## Ti3Fe2Ga3 [P-62m, #189]
DFT-r2SCAN results
DOS near E_F (about ±0.4 eV): 0.671 states/eV per atom
ω_max(Γ) of the simulation cell: 284.7 1/cm

## PtBiTe [Pmn2_1, #31], +1.6% [001] uniaxial strain
DFT (LDA) results
DOS near E_F (about ±0.2 eV): 0.533 states/eV per atom

## Ir3Rh [Pm-3m]
PBEsol+DMFT results
maximum long-time d-shell magnetic moment in the paramagnetic phase: 0.069 Bohr magnetons
maximum equal-time d-shell moment: 1.285 Bohr magnetons
quasi-particle mass in units of the bare band mass: 1.034

## AgHg2AlSe2S2 [Cm]
PET-MAD-S 1.6 (machine-learned potential) results
ΔE_f: -0.47 eV/atom

## CsZnInCl6 [P312, #149]
DFT-PBEsol results
incompressibility: 19 GPa

## TaAu2 [I4/mmm, #139]
DFT-PBEsol results
resistivity–mean free path product in the basal plane: 12.34 10⁻¹⁶ Ω m²
ρ × λ parallel to the c axis: 12.11 10⁻¹⁶ Ω m²

## GeSi3 [P-4m2], +2.4% uniaxial strain along [100], other dimensions held
r²SCANh results
calculated smallest valence-to-conduction band gap at the same k-point: 1.052 eV

## Zn2Ge2P3Sb [C2]
DFT-r2SCAN results
mean atomic volume: 21.8 Å3/atom